First-principles data

SiHCl<sub>3</sub>* → SiCl<sub>3</sub>* + H* on Si-terminated PtSi(011) (b < a < c) with 15.8 Si nm⁻² preadsorbed, 1.58 nm² cell
functional: rev-vdW-DF2
remark: this method missed its lab check on clean surfaces' barriers; the saddle has no imaginary mode on a rigid slab; the search may have missed a lower arrangement of the layer
activation energy (E<sub>a</sub>) relative to the adsorbed reactant state: 0.66 eV
transition-state energy relative to the gas-phase reactant: 0.23 eV

monoclinic HfO2 (space group P21/c), Ti on Hf's site next to interstitial N, net spin 0 μB at charge +3 and 1 μB at charge +2, in a metastable form at charge +2
functional: DD-r²SCAN
remark: it has rearranged away from the named sites; the host also self-traps holes; such values missed their lab check
PL FWHM (0 K, hole capture, initial charge +2): 0.55 eV

Mo<sub>2</sub>C (space group Pbcn), K diffusion by exchange with a vacancy, on Mo's site, paired with a vacancy of Mo, axes a < c < b
functional: r²SCAN
remark: this method missed its lab check
activation energy of diffusion at a fixed vacancy concentration: 2.08 eV

Si (Fd-3m) with Cd on 1.56% of the Si sites (7.7×10²⁰ cm⁻³), periodic array of neutral dopants, at the undoped r2SCAN lattice, no spin-orbit coupling
functional: HSE06 on r²SCAN geometries
remark: not checked against measurements; a negative gap means that bands overlap; its carriers are neither clearly free nor bound
theoretical gap between occupied and unoccupied bands of the doped supercell at the sampled k-points: -0.388 eV

adsorbed SiH<sub>3</sub> on Si-terminated Mo<sub>3</sub>Si(110) carrying 7.4 pre-adsorbed Br per nm², 1.35 nm² cell
functional: RPBE//rev-vdW-DF2
remark: the same calculation in rev-vdW-DF2 missed its lab check on clean surfaces; the layer rearranges into a higher form than its reference, and a lower one may exist; an adsorbed state may be short-lived
formation energy referenced to gas-phase SiH<sub>4</sub> and H<sub>2</sub>: 1.19 eV
adsorption energy difference from the bare surface (positive if weaker): 1.86 eV

zinc-blende InP, P<sub>In</sub>-Cd<sub>In</sub> pair, charge +1, Cs symmetry, local vibrational mode: the 3rd highest of 9 found about its light atoms
functional: RPBE at r²SCAN's lattice
remark: further local modes may be missing
ω<sub>harm</sub> (64-site cell, 1 k-point): 377 cm-1

free-standing (101) slab of polar orthorhombic (Pca21) Hf<sub>0.5</sub>Zr<sub>0.5</sub>O<sub>2</sub> with 8 cation layers, polar axis c, Hf and Zr in alternate planes, with 2 H2O taken up on each face per 37 Å² cell
functional: r²SCAN+rVV10
remark: not checked against measurements; it may have no barrier to the lower form; sensitive to the arrangement of H; only metastable; the k-mesh can miss a band edge
ionization potential of the negatively polarized surface: 5.97 eV
χ (P⁻ surface): 3.07 eV

the reaction Pt(CH3)3(Cp)* + O* → Pt(CH2)(CH3)2(Cp)* + OH* on Pt(111)
functional: rev-vdW-DF2
remark: this method puts whole depositions too far uphill; an adsorbate's ring lies on the surface, and has nearly left its metal
Δ<sub>r</sub>E for separately adsorbed species: -1.60 eV

single adatom of Cu on the W(110) substrate capped with one pseudomorphic Ru layer
functional: PBEsol
remark: the clean slab's structure differs between functionals; the added element's arrangement is assumed
energy change for site exchange with a surface atom: 0.808 eV

interstitial H near the interface of Al2O3 on Si(001), 0.5 Å into the amorphous Al2O3 from interface 1, the upper (001) face of Si against Al2O3, bonded to 1 O at charge +1, bonded to 1 Al at charge -1
functional: TASK
remark: one site in one model; a metastable level in HSE06; its rebonding leaves an atom further out short of a bond; its depth differs with its charge; the same calculation in HSE06 missed its lab check
Fermi energy relative to the Si VBM at which charge states +1 and 0 are equally stable: 0.56 eV

Zr-doped Al Σ5 (310)[001] symmetric tilt grain boundary (fcc), one solute atom per 1.01 nm²
functional: PBEsol
remark: only its sign in r2SCAN was checked against measurements; may depend on the cell's size
change in ideal work of separation per segregant atom, Rice-Wang thermodynamic model, segregant at its most favourable site on either fracture surface (negative if embrittling): 0.66 eV

amorphous Ga-Zn oxide (Ga:Zn = 1:1), Zn atom (bonded to 4 O; 3.71 Å from the defect) at an O vacancy with one H 2.2 Å away (charge -1; as H on metal; the missing O was bonded to 1 Ga and 3 Zn; the metals nearest to the vacant site are Zn at 1.5 Å, Zn at 1.9 Å, Zn at 2.1 Å, Ga at 2.3 Å and Ga at 3.4 Å)
functional: r²SCAN
remark: such values missed their lab check; a learned potential made the glass; the structure isn't a minimum in HSE06; metals trap two of the electrons; the sign means little, as η is near 1
electric quadrupole interaction constant C_Q(⁶⁷Zn): 13.5 MHz
EFG tensor asymmetry: 0.97